Computed values

According to PET-OMAD-S+D3(BJ) (machine-learned potential), Hf₂O₈TiZr in Pm (uniaxial strain ε = -2.4% along [001]) has an energy relative to the unstrained cell of 2.227 meV/atom and a uniaxial stress, positive in tension of -2.614 GPa.
According to PET-OMAD-S (machine-learned potential), 6H-Ba₄O₉Ta₂ in P6₃/m (ε_biax = -1.2% in the (0001) plane) has an energy relative to the unstrained cell of 2.343 meV/atom and a mean in-plane stress, positive in tension of -1.785 GPa.